Computed values

- In7Pt3 in Im-3m: r²SCAN electronic DOS at the Fermi energy 0.19 per eV per atom
- AgGa in R-3m: r²SCAN electronic DOS at the Fermi energy 0.26 per eV per atom
- ReRh2Ti3 in P4/mmm: r²SCAN electronic DOS at the Fermi energy 0.58 per eV per atom
- AuLaPd2 in R-3m: r²SCAN electronic DOS at the Fermi energy 0.39 per eV per atom
- AuGa2SrZn in I-4m2: r²SCAN electronic DOS at the Fermi energy 0.41 per eV per atom
- Nb2PtTa3 in P4/mmm: r²SCAN electronic DOS at the Fermi energy 0.77 per eV per atom
- Mg2RhAu in P4/mmm: r²SCAN electronic DOS at the Fermi energy 0.26 per eV per atom
- AuCu2InS4 in I-42m: r²SCAN electronic DOS at the Fermi energy 0.71 per eV per atom
- Ca2RhCuIn in Imm2: r²SCAN electronic DOS at the Fermi energy 0.55 per eV per atom
- Cu2S3Y in C2/m: r²SCAN electronic DOS at the Fermi energy 0.53 per eV per atom
- PPtSe2Y4 in P2/m: r²SCAN electronic DOS at the Fermi energy 0.63 per eV per atom
- MgNi2P in Cmcm: r²SCAN electronic DOS at the Fermi energy 0.49 per eV per atom
- ordered YSb0.5P0.5 in R-3m: r2SCAN+rVV10 electronic DOS at the Fermi energy 0.13 per eV per atom
- EuGe2HfO7 in C2: r²SCAN electronic DOS at the Fermi energy 0.14 per eV per atom
- CuSZr3 in Cmcm: r²SCAN electronic DOS at the Fermi energy 0.97 per eV per atom
- Li2Pd5Sn in I4/mmm: r²SCAN electronic DOS at the Fermi energy 0.32 per eV per atom